## gaseous Zr(O)H⁻, singlet, anion of: hydridooxozirconium
ωB97M-V//ωB97X-D3(BJ) results
singlet-to-triplet electronic energy change: 0.30 eV

## gaseous CHBr, name: bromomethylene
B2GP-PLYP-D3(BJ)//ωB97X-D3(BJ) results
remark: a ground state's spin is unsure
singlet-to-triplet electronic energy change: 0.11 eV

## gaseous SiCp⁻, singlet, rearranged, anion of: (cyclopentadienyl)silicon
ωB97M-V//ωB97X-D3(BJ) results
remark: a ground state's spin is unsure
singlet-to-triplet electronic energy change: 0.26 eV

## gaseous IrI3, name: iridium triiodide
B2GP-PLYP-D3(BJ)//ωB97X-D3(BJ) results
remark: a ground state's spin is unsure
singlet-to-triplet electronic energy change: 0.11 eV
quintet-state electronic energy relative to the singlet state: 0.38 eV

## gaseous LaCl2⁻, singlet, anion of: lanthanum dichloride
ωB97M-V//ωB97X-D3(BJ) results
singlet-to-triplet electronic energy change: 0.40 eV

## gaseous LaBr, name: lanthanum monobromide
ωB97M-V//ωB97X-D3(BJ) results
remark: a ground state's spin is unsure; spin-contaminated
singlet-to-triplet electronic energy change: 0.16 eV

## gaseous AsFCl⁻, singlet, anion of: chlorofluoroarsenic
ωB97M-V//ωB97X-D3(BJ) results
singlet-to-triplet electronic energy change: 0.17 eV

## gaseous OsOF⁺, singlet, cation of: fluorooxoosmium
r²SCAN-D4//ωB97X-D3(BJ) results
remark: a ground state's spin is unsure
singlet-to-triplet electronic energy change: -0.13 eV

## gaseous ZrEtCl2⁻, singlet, rearranged, anion of: dichloro(ethyl)zirconium
ωB97M-V//ωB97X-D3(BJ) results
remark: a ground state's spin is unsure
singlet-to-triplet electronic energy change: 0.13 eV

## gaseous MoCp2(OMe)2, name: bis(cyclopentadienyl)dimethoxomolybdenum
B2GP-PLYP-D3(BJ)//ωB97X-D3(BJ) results
singlet-to-triplet electronic energy change: 0.71 eV

## gaseous CrF5⁺, singlet, in loosely held pieces, cation of: chromium pentafluoride
ωB97M-V//ωB97X-D3(BJ) results
remark: a ground state's spin is unsure; spin-contaminated
singlet-to-triplet electronic energy change: 0.00 eV

## gaseous Ta(NEtMe)3, name: tris(ethylmethylamido)tantalum
B2GP-PLYP-D3(BJ)//ωB97X-D3(BJ) results
singlet-to-triplet electronic energy change: 0.30 eV

## gaseous WH2F3⁻, singlet, anion of: trifluorodihydridotungsten
r²SCAN-D4//ωB97X-D3(BJ) results
remark: a ground state's spin is unsure
singlet-to-triplet electronic energy change: 0.11 eV

## gaseous HfCpBr, name: bromo(cyclopentadienyl)hafnium
B2GP-PLYP-D3(BJ)//ωB97X-D3(BJ) results
remark: a ground state's spin is unsure
singlet-to-triplet electronic energy change: 0.09 eV

## gaseous Ru(OH)3⁻, singlet, anion of: trihydroxoruthenium
PBE0-D3(BJ)//ωB97X-D3(BJ) results
remark: a ground state's spin is unsure
singlet-to-triplet electronic energy change: 0.05 eV
quintet-state electronic energy relative to the singlet state: 0.28 eV

## gaseous InMe(hfac)⁻, singlet, anion of: (hexafluoroacetylacetonato)(methyl)indium
PBE0-D3(BJ)//ωB97X-D3(BJ) results
singlet-to-triplet electronic energy change: 0.45 eV

## gaseous Co(PF3)2⁻, singlet, anion of: bis(trifluorophosphine)cobalt
r²SCAN-D4//ωB97X-D3(BJ) results
remark: a ground state's spin is unsure
singlet-to-triplet electronic energy change: 0.45 eV

## gaseous Ru(PF3)4, name: tetrakis(trifluorophosphine)ruthenium
B2GP-PLYP-D3(BJ)//ωB97X-D3(BJ) results
singlet-to-triplet electronic energy change: 0.58 eV

## gaseous RuClBr3, name: tribromochlororuthenium
r²SCAN-D4//ωB97X-D3(BJ) results
singlet-to-triplet electronic energy change: 0.19 eV
quintet-state electronic energy relative to the singlet state: 0.00 eV

## gaseous Ti(OEt)3⁻, singlet, anion of: triethoxotitanium
ωB97M-V//ωB97X-D3(BJ) results
singlet-to-triplet electronic energy change: 0.28 eV

## gaseous La(OH)2⁻, singlet, anion of: dihydroxolanthanum
r²SCAN-D4//ωB97X-D3(BJ) results
singlet-to-triplet electronic energy change: 0.20 eV

## gaseous MoCl(CO)4⁺, singlet, cation of: tetracarbonylchloromolybdenum
B2GP-PLYP-D3(BJ)//ωB97X-D3(BJ) results
remark: a ground state's spin is unsure
singlet-to-triplet electronic energy change: 0.27 eV

## gaseous MoO2(NEt2)⁻, singlet, anion of: (diethylamido)dioxomolybdenum
PBE0-D3(BJ)//ωB97X-D3(BJ) results
singlet-to-triplet electronic energy change: 0.20 eV

## gaseous RhCp(PF3), name: (cyclopentadienyl)(trifluorophosphine)rhodium
B2GP-PLYP-D3(BJ)//ωB97X-D3(BJ) results
remark: a ground state's spin is unsure
singlet-to-triplet electronic energy change: 0.24 eV